When RuCp2 adsorbed on Ru(10-15) is calculated with rev-vdW-DF2 (remark: this method missed its lab check on binding energies; some starts fell apart, so it may be short-lived), the adsorption free energy in the harmonic approximation at 200 °C and 10 Pa is -2.32 eV, the adsorption free energy in the harmonic approximation at 300 °C and 10 Pa is -2.06 eV and the adsorption free energy in the harmonic approximation at 400 °C and 10 Pa is -1.81 eV. We ran RPBE//rev-vdW-DF2 on SiO(ads) on Mo(110) (remark: the same calculation in rev-vdW-DF2 missed its lab check on binding energies) and found that its adsorption free energy in the harmonic approximation at 200 °C and 10 Pa is -1.48 eV, its adsorption free energy in the harmonic approximation at 300 °C and 10 Pa is -1.24 eV and its adsorption free energy in the harmonic approximation at 400 °C and 10 Pa is -0.99 eV. We ran r²SCAN+rVV10//rev-vdW-DF2 on adsorbed CH$_{3}$CH(CH$_{3}$)OH on Si–Ti-terminated C54-TiSi$_{2}$(131) (lattice constants ordered a < b < c) (remark: the same calculation in rev-vdW-DF2 missed its lab check on binding energies) and found that its adsorption free energy in the harmonic approximation at 200 °C and 10 Pa is -0.36 eV, its adsorption free energy in the harmonic approximation at 300 °C and 10 Pa is -0.12 eV and its adsorption free energy in the harmonic approximation at 400 °C and 10 Pa is 0.12 eV. We ran RPBE//rev-vdW-DF2 on Al(CH$_{3}$)Cl$_{2}$(ads) on Rh(211) (remark: the same calculation in rev-vdW-DF2 missed its lab check on binding energies; some starts fell apart, so it may be short-lived) and found that its adsorption free energy in the harmonic approximation at 200 °C and 10 Pa is 0.00 eV, its adsorption free energy in the harmonic approximation at 300 °C and 10 Pa is 0.27 eV and its adsorption free energy in the harmonic approximation at 400 °C and 10 Pa is 0.54 eV. When BH$_{2}$OH(ads) on W(110) is calculated with optB88-vdW//rev-vdW-DF2 (remark: the same calculation in rev-vdW-DF2 missed its lab check on binding energies), the adsorption free energy in the harmonic approximation at 200 °C and 10 Pa is -0.88 eV, the adsorption free energy in the harmonic approximation at 300 °C and 10 Pa is -0.61 eV and the adsorption free energy in the harmonic approximation at 400 °C and 10 Pa is -0.34 eV. We ran rev-vdW-DF2 on HF adsorbed on Si-terminated hexagonal MoSi2(10-11) (remark: this method missed its lab check on binding energies) and found that its adsorption free energy in the harmonic approximation at 200 °C and 10 Pa is 0.69 eV, its adsorption free energy in the harmonic approximation at 300 °C and 10 Pa is 0.87 eV and its adsorption free energy in the harmonic approximation at 400 °C and 10 Pa is 1.06 eV. When NiI$_{2}$ on Ni-terminated δ-Ni$_{2}$Si(100), axes b < a < c is calculated with optB88-vdW//rev-vdW-DF2 (remark: the same calculation in rev-vdW-DF2 missed its lab check on binding energies; some starts fell apart, so it may be short-lived), the adsorption free energy in the harmonic approximation at 200 °C and 10 Pa is -3.14 eV, the adsorption free energy in the harmonic approximation at 300 °C and 10 Pa is -2.87 eV and the adsorption free energy in the harmonic approximation at 400 °C and 10 Pa is -2.59 eV. We ran rev-vdW-DF2 on Ir(C2H4)2Cp adsorbed on Ir(111) (remark: this method missed its lab check on binding energies) and found that its adsorption free energy in the harmonic approximation at 200 °C and 10 Pa is 0.36 eV, its adsorption free energy in the harmonic approximation at 300 °C and 10 Pa is 0.65 eV and its adsorption free energy in the harmonic approximation at 400 °C and 10 Pa is 0.95 eV.